Simulation summary

RuRhCdSn in F-43m (on the lattice of RuRhZnSn) was studied in PET-OMat-S (machine-learned potential), where its lowest optical phonon frequency at Γ (imaginary shown as negative) equals 185.2 cm^-1.
Within DFT (LDA), Ba2Ag2SeTeH2 in P4mm (remark: doubtful: it includes the strain energy of another functional's geometry) is found to have an E_f of -0.8 eV/atom.
Within MACE-MPA-0 (machine-learned potential), Zr3InB4 in Pmmm, no. 47 is found to have a bulk modulus B of 137 GPa.
HfZrSe2Te2 in P-3m1 (+1% biaxial strain in the (0001) plane, other dimensions held) was studied in optB88-vdW, where its calculated VBM–CBM gap equals 0.0 eV.